DFT results

Ce3UB3C5 [No. 25]
functional: DFT-r2SCAN
average distance from Ce to its 11 nearest neighbors: 2.699 Å